DFT results

Formula & Space group & System & Functional & Remark & Result \\
\hline
Mo & Im-3m & in tension along [111], other stresses relaxed & r2SCAN & past the first instability in r2SCAN & volume change (at 22.5% tensile strain) 8.4 %; volume change (at 25% tensile strain) 9.2 %; volume change (at 27.5% tensile strain) 9.7 % \\
magnesium oxide (MgO) & Fm$\bar{3}$m & fully relaxed (110)[001] shear deformation & r2SCAN & - & volume change (at 21% shear strain) 0.4 %; volume change (at 24.5% shear strain) 0.6 %; volume change (at 28% shear strain) 1.1 % \\
ZrO2 & P42/nmc & tetragonal structure, in shear on (010) along [100], other stresses relaxed & r2SCAN & past the first instability in r2SCAN & volume change (at 10.5% shear strain) 0.9 %; volume change (at 14% shear strain) 1.7 %; volume change (at 17.5% shear strain) 2.9 %; volume change (at 19.5% shear strain) 4.2 %; volume change (at 21% shear strain) 5.6 %; volume change (at 21.9% shear strain) 6.8 % \\
Ru & P6$_3$/mmc & uniaxial strain ε$_{zz}$, z ⊥ (10$\bar{1}$0), ε$_{xx}$ = ε$_{yy}$ = ε$_{xy}$ = 0 & r2SCAN & - & volume change (at 1.2% tensile strain) 1.2 %; volume change (at 3% tensile strain) 3.0 %; volume change (at 6% tensile strain) 6.0 %; volume change (at 9% tensile strain) 9.0 %; volume change (at 12% tensile strain) 12.0 % \\
AlN & P63mc & wurtzite structure, in shear on (10-10) along [-12-10], other stresses relaxed & r2SCAN & - & volume change (at 21% shear strain) -2.0 %; volume change (at 22.8% shear strain) -2.5 %; volume change (at 24.5% shear strain) -3.1 %; volume change (at 26.2% shear strain) -3.7 %; volume change (at 28% shear strain) -4.5 % \\
GeTe & R3m & polar rhombohedral structure, in tension along [10-10], other stresses relaxed & r2SCAN & - & volume change (at 1% tensile strain) 0.3 %; volume change (at 1.75% tensile strain) 0.4 %; volume change (at 2.1% tensile strain) 0.6 % \\
Si & Fd-3m & ordered alloy with Ti on 1 of 16 Si sites, neutral Si15Ti cell of symmetry F-43m, in shear on (111) along [11-2], other stresses relaxed & r2SCAN & - & volume change (at 1.4% shear strain) 0.0 %; volume change (at 3.5% shear strain) 0.0 %; volume change (at 7% shear strain) -0.2 %; volume change (at 10.5% shear strain) -0.4 %; volume change (at 14% shear strain) -0.7 %; volume change (at 17.5% shear strain) -1.1 % \\
lithium niobium oxide (LiNbO$_3$) & R3c & LiNbO$_3$-type crystal, [0001] tensile test, cell otherwise free to relax & r2SCAN & past the first instability in r2SCAN & volume change (at 12.5% tensile strain) 7.3 %; volume change (at 15% tensile strain) 9.2 %; volume change (at 17.5% tensile strain) 11.3 %; volume change (at 20% tensile strain) 13.6 %; volume change (at 22.5% tensile strain) 16.3 %; volume change (at 25% tensile strain) 19.0 % \\